Within PBE+D3(BJ), hexagonal NbS4Ti [P-6m2] is found to have a mass per unit volume of 4.033 g/cm3, an average nearest-neighbor distance of 2.445 angstrom, a unit-cell parameter a of 3.304 angstrom, a cell length c of 11.72 angstrom and a mean Ti-site bond distance (CN = 6) of 2.425 angstrom.
spinel Cr2LiO4 was studied in DFT-PBEsol, where its mass per unit volume equals 4.264 g/cm3, its average nearest-neighbor distance equals 1.944 angstrom, its unit-cell parameter a equals 8.168 angstrom and its mean Cr-site bond distance (CN = 6) equals 1.943 angstrom.
Within DFT-PBE, fcc Ni (remark: doubtful) is found to have a mass per unit volume of 8.948 g/cm3, an average nearest-neighbor distance of 2.488 angstrom and a mean Ni-site bond distance (CN = 12) of 2.488 angstrom. In the lab, Ni (Fm-3m) shows a density of 8.91 g/cm³ (fc cubic, 293 K).
Within rev-vdW-DF2, PbSe [Pm-3m] is found to have a mass per unit volume of 8.990 g/cm3, an average nearest-neighbor distance of 3.250 angstrom, a unit-cell parameter a of 3.753 angstrom and a shortest interatomic distance involving Pb of 3.250 angstrom. In the lab, PbSe (cubic, Fm-3m) shows a density of 8.15 g/cm³.
Within DFT-r2SCAN, sphalerite-type CdTe (uniaxial strain ε = -0.5% along [001]) is found to have a mass per unit volume of 5.657 g/cm3, an average nearest-neighbor distance of 2.839 angstrom, a smallest first-neighbour distance of cadmium of 2.839 angstrom, a distance from Cd to its farthest first-shell neighbor of 2.839 angstrom and a mean transverse strain ε_trans of 0.202 %. Measurements on unstrained CdTe (F-43m) find a density of 5.849 g/cm³.
Within DFT-PBE, orthorhombic N3NbZr2 [Cmmm] is found to have a mass per unit volume of 7.519 g/cm3, an average nearest-neighbor distance of 2.239 angstrom, a unit-cell parameter a of 4.537 angstrom, a lattice parameter b of 13.62 angstrom and a cell length c of 4.538 angstrom.
Within DFT-PBE, orthorhombic Cu2TaZr [Pmma] is found to have a mass per unit volume of 10.13 g/cm3, an average nearest-neighbor distance of 2.600 angstrom, a unit-cell parameter a of 4.036 angstrom, a lattice parameter b of 3.072 angstrom, a cell length c of 10.56 angstrom and a mean Ta-site bond distance (CN = 13) of 2.927 angstrom.
hexagonal close-packed Ti was studied in DFT-PBE, where its mass per unit volume equals 4.573 g/cm3, its average nearest-neighbor distance equals 2.878 angstrom, its unit-cell parameter a equals 2.938 angstrom, its cell length c equals 4.650 angstrom and its mean Ti-site bond distance (CN = 12) equals 2.908 angstrom. Experiment gives Ti (P63/mmc) a density of 4.508 g/cm³ (α (hcp), 298 K) and a = 2.95, c = 4.683 Å (α, hcp, commercially pure).